Simulation summary

MoIr3 [P63/mmc], +3% uniaxial strain along [1-100]
functional: revTPSS
density of states N(E) averaged over approximately E_F ± 0.2 eV: 0.615 states/eV per atom
E_strain: 20.80 meV atom⁻¹
uniaxial stress (tension positive): 15.38 GPa

In₂GaBAs₄ [I4̄2m, tetragonal]
functional: DFT-r2SCAN
formation energy from the elements: -0.2 eV per atom

RbAsBr₄ [C2, monoclinic]
functional: DFT-PBEsol
calculated direct gap E_g,dir: 2.370 eV

Ag5PO4F2 [Amm2], +3% uniaxial strain along [100], other dimensions held
functional: SevenNet-l3i5+D3(BJ) (machine-learned potential)
E_strain: 4.555 meV atom⁻¹
uniaxial stress (tension positive): 3.300 GPa

epsilon-FeSi [P213], -4.5% biaxial strain in the (110) plane
functional: DFT-r2SCAN
photon energy at which the absorption coefficient reaches 10 μm⁻¹: 0.739 eV
imaginary refractive index (193 nm): 2.067

Cd3HgSSe3 [Pm]
functional: M06-HF
calculated direct gap E_g,dir: 6.019 eV
median optical transition energy: 11.13 eV

MnRhCoSi [F-43m], -1% biaxial strain in the (001) plane
functional: DFT-PBEsol
local orbital moment on the most magnetic species: 0.020 μB
E_strain: 2.079 meV atom⁻¹
avg. in-plane stress (+ = tension): -2.741 GPa

Pt₂PdNi₄ [C2/m, monoclinic], spin-unpolarized
functional: DFT-PBEsol
density of states N(E) averaged over approximately E_F ± 0.4 eV: 2.045 states/eV per atom
ΔE relative to the ferromagnetic (FM) start: 44.85 meV per Ni atom

D019 Fe3Ga [P63/mmc], spins parallel
functional: LDA (VWN)
total magnetic moment per atom: 1.5 μB/atom

GeSb6S10 [R-3m], +3% biaxial strain in the (0001) plane
functional: r2SCAN+rVV10
E_strain: 14.69 meV atom⁻¹
avg. in-plane stress (+ = tension): 3.239 GPa

ordered Ga₀.₅In₀.₅P₀.₅As₀.₅ [Ima2, orthorhombic]
functional: optB88-vdW
relative energy E_rel (reference: Pmm2 ordering): 5.269 meV atom⁻¹

MnGeSb₂O₈ [Cmmm, orthorhombic]
functional: DFT-HSE06
remark: not the ground state
total magnetic moment per atom: 0.4 μB/atom

SnGeO3 [R-3]
functional: r2SCAN+rVV10
hole effective mass m_h* harmonically averaged over directions: 0.484 mₑ

Sb₂STe₂ [P2/m, monoclinic]
functional: HLE17
calculated direct gap E_g,dir: 0.620 eV

LiAgB₂S₄ [I4̄, tetragonal]
functional: DFT-HSE06
calculated energy band gap: 3.0 eV

Ru₂AgNiAl₄ [P4mm, tetragonal]
functional: DFT (LDA)
density of states N(E) averaged over approximately E_F ± 0.2 eV: 0.494 states/eV per atom